{"compound": "Ni(111) (clean surface)", "system": "ordered monolayer of the phosphonic acid C11H26NO3P (R-PO(OH)2 → RPO3H* + ½ H2, R = 11-aminoundecyl)", "method": "BEEF-vdW on rev-vdW-DF2 geometries", "remark": "not checked against measurements; a small difference, which magnifies errors", "differential reaction energy per molecule from 3.21 to 3.85 molecules/nm² (negative = favorable) [eV]": -1.2, "differential reaction energy per molecule from 3.85 to 4.81 molecules/nm² (negative = favorable) [eV]": -2.9}
{"compound": "clean α-Al2O3(1-102) surface", "system": "ordered monolayer of the amine C18H39N (R-NH2 → RNH2*, R = octadecyl)", "method": "r2SCAN+rVV10 on rev-vdW-DF2 geometries", "remark": "not checked against measurements; a small difference, which magnifies errors", "differential reaction energy per molecule from 2.74 to 4.11 molecules/nm² (negative = favorable) [eV]": -3.7}
{"compound": "Ta(110) (clean surface)", "system": "ordered monolayer of the carboxylic acid C13H26O2 (R-COOH → RCOO* + ½ H2, R = dodecyl)", "method": "r2SCAN+rVV10 on rev-vdW-DF2 geometries", "remark": "not checked against measurements; a small difference, which magnifies errors; at one density or more, a carboxylate has bent over, and binds through its carbon too", "differential reaction energy per molecule from 3.72 to 4.35 molecules/nm² (negative = favorable) [eV]": -3.5, "differential reaction energy per molecule from 4.35 to 5.21 molecules/nm² (negative = favorable) [eV]": -3.2}
{"compound": "Rh(111) (clean surface)", "system": "ordered monolayer of the phosphonic acid C12H27O3P (R-PO(OH)2 → RPO3* + H2, R = dodecyl)", "method": "r2SCAN+rVV10 on rev-vdW-DF2 geometries", "remark": "not checked against measurements; a small difference, which magnifies errors", "differential reaction energy per molecule from 3.22 to 4.02 molecules/nm² (negative = favorable) [eV]": -2.3, "differential reaction energy per molecule from 4.02 to 4.60 molecules/nm² (negative = favorable) [eV]": -1.5}
{"compound": "bare RuAl(110) surface", "system": "ordered monolayer of the carboxylic acid C13H10O2 (R-COOH → RCOO* + ½ H2, R = biphenyl-4-yl)", "method": "rev-vdW-DF2", "remark": "not checked against measurements; r2SCAN+rVV10's magnetism here may be an artefact; a small difference, which magnifies errors", "differential reaction energy per molecule from 3.19 to 3.99 molecules/nm² (negative = favorable) [eV]": -2.4}
{"compound": "Au(111) (clean surface)", "system": "ordered monolayer of the phosphonic acid C11H25O3P (R-PO(OH)2 → RPO3H* + ½ H2, R = undecyl)", "method": "BEEF-vdW on rev-vdW-DF2 geometries", "remark": "not checked against measurements; without the herringbone reconstruction; a small difference, which magnifies errors", "differential reaction energy per molecule from 3.43 to 3.92 molecules/nm² (negative = favorable) [eV]": -0.4, "differential reaction energy per molecule from 3.92 to 4.58 molecules/nm² (negative = favorable) [eV]": -0.5}
{"compound": "bare GaN(10-10) surface", "system": "ordered monolayer of the alcohol C18H38O (R-OH → RO* + H*, R = octadecyl, H* on a surface anion)", "method": "optB88-vdW on rev-vdW-DF2 geometries", "remark": "not checked against measurements; a small difference, which magnifies errors", "differential reaction energy per molecule from 2.43 to 3.04 molecules/nm² (negative = favorable) [eV]": -4.9, "differential reaction energy per molecule from 3.04 to 4.06 molecules/nm² (negative = favorable) [eV]": -4.9}
{"compound": "bare rutile TiO2(110)", "system": "ordered monolayer of the carboxylic acid C12H22O2 (R-COOH → RCOO* + H*, R = undec-10-enyl, H* on a surface anion)", "method": "rev-vdW-DF2", "remark": "not checked against measurements; sensitive to the slab's thickness; a small difference, which magnifies errors; at one density or more, protons moved, so the layer isn't quite the equation's product", "differential reaction energy per molecule from 2.61 to 3.49 molecules/nm² (negative = favorable) [eV]": -2.1}